formula	method	remark	migration barrier of the pair of substitutional S and a vacancy on Rh sites (along [1-10]) [eV]	migration barrier of the pair of substitutional S and a vacancy on Rh sites (along [11-1]) [eV]	migration barrier of the S interstitial or interstitialcy (along [1-10]) [eV]	migration barrier of the S interstitial or interstitialcy (along [11-1]) [eV]
S diffusion along the symmetrical [1-10] tilt boundary (Σ = 3, (112) boundary plane) in face-centred cubic Rh	RPBE	the same calculation in r2SCAN missed its lab check	0.69	0.93	0.71	2.52